DFT results

Task: estimate the DFT-r2SCAN result for InGaAl₅Sb₇ (indium gallium aluminum antimonide) [R3m, No. 160].
Answer: C13 27.12 GPa, C33 106.9 GPa, C44 27.36 GPa, Poisson's ratio (Voigt–Reuss–Hill average) 0.257, HV (empirical estimate) 4.679 GPa and isotropic aggregate VP 4.533 km s⁻¹

Q: What does DFT-PBEsol give for Nb₂CoZn intermetallic [P4/mmm, No. 123]?
A: The C13 is 147.2 GPa, the C33 is 236.6 GPa, the C44 is 114.0 GPa, the Poisson's ratio (Voigt–Reuss–Hill average) is 0.335, the isotropic aggregate VP is 5.521 km s⁻¹ and the polycrystalline transverse sound velocity is 2.748 km s⁻¹.

Task: estimate the DFT-PBEsol result for EuCo4P3 [P4/mmm].
Answer: C13 90.45 GPa, C33 124.6 GPa, C44 84.37 GPa, largest local spin magnetic moment μ_spin 6.663 μB, Poisson's ratio (Voigt–Reuss–Hill average) 0.242 and isotropic aggregate VP 5.649 km s⁻¹

Q: What does PBEsol+D3 give for BaMgSbH [P4/nmm, No. 129]?
A: The C13 is 25.76 GPa, the C33 is 36.86 GPa, the C44 is 36.32 GPa, the Poisson's ratio (Voigt–Reuss–Hill average) is 0.207, the isotropic aggregate VP is 3.818 km s⁻¹ and the polycrystalline transverse sound velocity is 2.321 km s⁻¹.

Task: estimate the BEEF-vdW result for CoCuIn intermetallic [I4mm, No. 107].
Answer: C13 106.2 GPa, C33 134.5 GPa, C44 68.57 GPa, Poisson's ratio (Voigt–Reuss–Hill average) 0.341, isotropic aggregate VP 4.393 km s⁻¹ and polycrystalline transverse sound velocity 2.158 km s⁻¹

Q: What does DFT-PBEsol give for Tl2TeCl4I2 [I4/m]?
A: The C13 is 10.74 GPa, the C33 is 30.94 GPa, the C44 is 7.26 GPa and the Poisson's ratio (Voigt–Reuss–Hill average) is 0.296.

Task: estimate the DFT-PBEsol result for Ti2CoPd [P4/mmm].
Answer: C13 162.2 GPa, C33 264.0 GPa, C44 48.42 GPa, Poisson's ratio (Voigt–Reuss–Hill average) 0.384, isotropic aggregate VP 5.574 km s⁻¹ and polycrystalline transverse sound velocity 2.420 km s⁻¹

Task: estimate the DFT-r2SCAN result for Mn₇Sn intermetallic [I4/mmm, No. 139] (remark: not the ground state; doubtful).
Answer: C13 57.65 GPa, C33 92.61 GPa, C44 74.43 GPa, largest local spin magnetic moment μ_spin 3.900 μB, Poisson's ratio (Voigt–Reuss–Hill average) 0.212 and isotropic aggregate VP 4.355 km s⁻¹

Q: What does DFT-PBEsol give for CaPb2S3 [P-3m1]?
A: The C13 is 46.19 GPa, the C33 is 93.87 GPa, the C44 is 49.12 GPa, the Poisson's ratio (Voigt–Reuss–Hill average) is 0.265, the isotropic aggregate VP is 4.142 km s⁻¹ and the polycrystalline transverse sound velocity is 2.343 km s⁻¹.

Task: estimate the DFT-PBEsol result for Mg₂CuAlSe₄ (magnesium copper aluminum selenide) [I4̄2m, No. 121].
Answer: C13 50.08 GPa, C33 78.21 GPa, C44 25.02 GPa, Poisson's ratio (Voigt–Reuss–Hill average) 0.349, isotropic aggregate VP 4.599 km s⁻¹ and polycrystalline transverse sound velocity 2.214 km s⁻¹

Q: What does DFT-r2SCAN give for Cr₄Zn₂CS [P3̄m1, No. 164] (remark: not the ground state; doubtful: it relaxed to a cell whose proportions differ from the given one's by over 8%)?
A: The C13 is 44.12 GPa, the C33 is 175.9 GPa, the C44 is 68.09 GPa, the largest local spin magnetic moment μ_spin is 3.009 μB, the Poisson's ratio (Voigt–Reuss–Hill average) is 0.211 and the isotropic aggregate VP is 5.439 km s⁻¹.

Task: estimate the DFT-PBEsol result for Nb₂CrFe₃ intermetallic [P6₃/mmc, No. 194].
Answer: C13 169.7 GPa, C33 369.8 GPa, C44 90.17 GPa, largest local spin magnetic moment μ_spin 0.722 μB, Poisson's ratio (Voigt–Reuss–Hill average) 0.322 and isotropic aggregate VP 6.548 km s⁻¹

Q: What does rev-vdW-DF2 give for Mg₂Ga₂S₂Se₃ [P3̄m1, No. 164]?
A: The C13 is 14.66 GPa, the C33 is 57.30 GPa, the C44 is 12.73 GPa and the Poisson's ratio (Voigt–Reuss–Hill average) is 0.270.

Q: What does HSEsol+SOC give for Ti2Au2AlGa [P-4m2]?
A: The C13 is 116.5 GPa, the C33 is 202.1 GPa, the C44 is 84.34 GPa, the Poisson's ratio (Voigt–Reuss–Hill average) is 0.307, the isotropic aggregate VP is 5.050 km s⁻¹ and the polycrystalline transverse sound velocity is 2.666 km s⁻¹.

Q: What does DFT-PBEsol give for LiCd₂AlSe₄ (lithium cadmium aluminum selenide) [I4̄, No. 82]?
A: The C13 is 37.39 GPa, the C33 is 58.43 GPa, the C44 is 21.44 GPa, the Poisson's ratio (Voigt–Reuss–Hill average) is 0.337, the isotropic aggregate VP is 3.762 km s⁻¹ and the polycrystalline transverse sound velocity is 1.867 km s⁻¹.

Task: estimate the DFT-PBEsol result for CrPd₈ intermetallic [I4/mmm, No. 139] (spins ferromagnetic).
Answer: C13 172.2 GPa, C33 246.4 GPa, C44 91.46 GPa, largest local spin magnetic moment μ_spin 2.569 μB, Poisson's ratio (Voigt–Reuss–Hill average) 0.352 and isotropic aggregate VP 4.946 km s⁻¹

Q: What does DFT-PBEsol give for NbAg₂ intermetallic [P6/mmm, No. 191]?
A: The C13 is 69.00 GPa, the C44 is 42.09 GPa, the Poisson's ratio (Voigt–Reuss–Hill average) is 0.307, the isotropic aggregate VP is 4.996 km s⁻¹, the polycrystalline transverse sound velocity is 2.636 km s⁻¹ and the Debye temperature derived from elastic moduli is 343.5 K.

Task: estimate the DFT-r2SCAN result for Cd₄BeS₅ (cadmium beryllium sulfide) [I4̄m2, No. 119].
Answer: C13 59.08 GPa, C33 94.37 GPa, C44 27.31 GPa, Poisson's ratio (Voigt–Reuss–Hill average) 0.356, isotropic aggregate VP 4.593 km s⁻¹ and polycrystalline transverse sound velocity 2.172 km s⁻¹

Q: What does DFT-PBEsol give for RbTl2TaSe4 [I-42m]?
A: The C13 is 7.75 GPa, the C33 is 31.27 GPa, the C44 is 2.57 GPa, the Poisson's ratio (Voigt–Reuss–Hill average) is 0.372, the isotropic aggregate VP is 2.057 km s⁻¹ and the polycrystalline transverse sound velocity is 0.930 km s⁻¹.

Task: estimate the DFT-PBEsol result for Np₂Rh₂Zn intermetallic [P4/mbm, No. 127].
Answer: C13 120.5 GPa, C33 192.1 GPa, C44 35.44 GPa, largest local spin magnetic moment μ_spin 3.078 μB, Poisson's ratio (Voigt–Reuss–Hill average) 0.390 and isotropic aggregate VP 3.592 km s⁻¹

Q: What does DFT-HSE06 give for Mg2HfGa [P4/mmm]?
A: The C13 is 40.35 GPa, the C33 is 136.2 GPa, the C44 is 65.38 GPa, the Poisson's ratio (Voigt–Reuss–Hill average) is 0.224, the isotropic aggregate VP is 4.782 km s⁻¹ and the polycrystalline transverse sound velocity is 2.853 km s⁻¹.

Task: estimate the DFT-PBEsol result for rubidium tellurate (Rb₂TeO₄) [I4/mmm, No. 139].
Answer: C13 22.99 GPa, C33 76.08 GPa, C44 15.65 GPa, Poisson's ratio (Voigt–Reuss–Hill average) 0.253, isotropic aggregate VP 4.510 km s⁻¹ and polycrystalline transverse sound velocity 2.594 km s⁻¹

Q: What does DFT-PBEsol give for iodide of Millon's base (Hg₂NI)?
A: The C13 is 39.85 GPa, the C33 is 98.23 GPa, the C44 is 8.14 GPa, the Poisson's ratio (Voigt–Reuss–Hill average) is 0.395, the isotropic aggregate VP is 3.018 km s⁻¹ and the polycrystalline transverse sound velocity is 1.257 km s⁻¹.

Q: What does SOGGA give for CrIr₂Zn intermetallic [P4/mmm, No. 123]?
A: The C13 is 205.8 GPa, the C33 is 360.0 GPa, the C44 is 155.1 GPa, the Poisson's ratio (Voigt–Reuss–Hill average) is 0.283, the isotropic aggregate VP is 5.411 km s⁻¹ and the polycrystalline transverse sound velocity is 2.976 km s⁻¹.